Compound & Space group & Case & Functional & Remark & Result \\
\hline
Sn3Ge & Fm-3m & - & SCAN+rVV10 & - & formation energy per atom 0.25 eV atom⁻¹ \\
ZrMo3C2N2 & Pmmm & on the lattice of ZrNb3C2N2 & GGA-PBEsol & - & mean density of states in a window of roughly ±0.2 eV centred on E$_F$ 0.686 states/eV per atom \\
SrPH & R3m & - & r²SCAN & - & reciprocal of the direction-averaged inverse hole effective mass 0.352 m_0 \\
F (fluorine) & I4/m & under 0.5 GPa pressure & HSE06+D3(BJ) & without LO-TO splitting & highest phonon wavenumber at q = 0 (without LO–TO splitting) 1099 cm⁻¹ \\